With ωB97M-V with measured sublimation enthalpies and rev-vdW-DF2's formation energy of the solid, we obtain for the reaction Ti(CH3)Cl3(g) + Si2H6(g) → TiSi2(s) + H2(g) + CH4(g) + 3 HCl(g) (remark: this method missed its lab check) a ΔH_298K for the reaction of -0.09 eV.